* SnPtS2Se2 (space group C2/m), sheet, 1 layer: DFT-LDA ionization potential 5.62 eV